Computed values

Formula & Symmetry & Functional & Heat of formation [eV atom⁻¹] \\
\hline
sodium pentazolate (NaN$_5$) & Cm & hybrid DFT (HSE06) & 0.12 \\